r²SCAN gives Y2NO (space group R-3m) (on the lattice of Sc2NO) a mean distance to the nearest neighbour of 2.231 Å and a mean distance from the Y site to its 6 nearest neighbours of 2.236 Å.
r²SCAN predicts that VZn2AcN4 (space group I-42m) (ε = +2% along [001], all other strain components zero) has a mean distance to the nearest neighbour of 1.986 Å, a shortest distance from Zn to its first shell of neighbours of 2.101 Å and a longest distance from Zn to its first shell of neighbours of 2.101 Å.
r²SCAN+rVV10 gives MoOBr2I2 (space group C2/m) (+1.5% biaxial strain in the (001) plane, other dimensions held) a mean distance to the nearest neighbour of 2.363 Å, a shortest distance from I to its first shell of neighbours of 2.712 Å and a longest distance from I to its first shell of neighbours of 2.712 Å.
GGA-PBEsol gives ZnCaSi (space group Imma) (fixed CaAlSi cell) a mean distance to the nearest neighbour of 2.862 Å and a mean distance from the Zn site to its 6 nearest neighbours of 2.711 Å.
GGA-PBEsol gives GaNbF6 (space group P312) (biaxially strained by +1.6% in the (0001) plane, cell otherwise fixed) a mean distance to the nearest neighbour of 1.995 Å, a shortest distance from F to its first shell of neighbours of 1.907 Å and a longest distance from F to its first shell of neighbours of 1.907 Å.
r²SCAN predicts that IrBaAgH6 (space group F-43m) (fixed NaBaIrH6 cell) has a mean distance to the nearest neighbour of 1.918 Å and a mean distance from the Ag site to its 12 nearest neighbours of 2.767 Å.
HSE gives Pb5SeTe4 (space group C2/m) (biaxially strained by +3% in the (010) plane, cell otherwise fixed) a mean distance to the nearest neighbour of 3.248 Å, a shortest distance from Se to its first shell of neighbours of 3.174 Å and a longest distance from Se to its first shell of neighbours of 3.245 Å.
r²SCAN gives Ga3Y6Zn2Si (space group I4mm) (fixed Mg2Y6Ga3Si cell) a mean distance to the nearest neighbour of 3.122 Å and a mean distance from the Zn site to its 14 nearest neighbours of 3.340 Å.
r²SCAN predicts that 3R-silver aluminum oxide (biaxially strained by +1% in the (0001) plane, cell otherwise fixed) has a mean distance to the nearest neighbour of 1.975 Å, a shortest distance from O to its first shell of neighbours of 1.929 Å and a longest distance from O to its first shell of neighbours of 2.114 Å.
r²SCAN gives CuTa2 (space group I4/mmm) (fixed Ta2Pt cell) a mean distance to the nearest neighbour of 2.826 Å and a mean distance from the Cu site to its 12 nearest neighbours of 2.829 Å.
r²SCAN predicts that fergusonite lanthanum niobate (ε = +1.6% along [001], all other strain components zero) has a mean distance to the nearest neighbour of 1.975 Å, a shortest distance from Nb to its first shell of neighbours of 1.853 Å and a longest distance from Nb to its first shell of neighbours of 1.903 Å.
GGA-PBEsol gives GaSc2N3 (space group Immm) (fixed Sc2AlN3 cell) a mean distance to the nearest neighbour of 2.143 Å and a mean distance from the Ga site to its 6 nearest neighbours of 2.156 Å.